DFT results

## monoclinic Mo$_{2}$V$_{2}$Se$_{3}$Te$_{5}$ (Pm, #6)
PBE+D3(BJ) results
cell volume per atom: 21.8 A^3/atom